Simulation summary

Q: What does DFT-PBEsol give for As₄BeGe₂Mg (space group I-4) (on the lattice of MgBeGe2P4) (remark: doubtful)?
A: The static dielectric constant κ is 14.1.